DFT results

We ran r2SCAN+rVV10 on a surface Si atom (bonded to H and Si, and to 2 F of the adsorbate; 0.8 Å above the adsorbate-free surface's top heavy atom) beside reacted ClF3 (split into Cl (on Si) and 3 × F (on Si)) on Si(100)-(2×1) with two H atoms per dimer, one at each end (coverage 0.85 per nm²) (remark: other products may be lower) and found that its bonded Si–H distance is 1.49 angstrom, its Si–Si bond length is 2.33 angstrom, its shortest Si–F bond length to the adsorbate is 1.58 angstrom and its longest surface–adsorbate Si–F bond is 1.60 angstrom.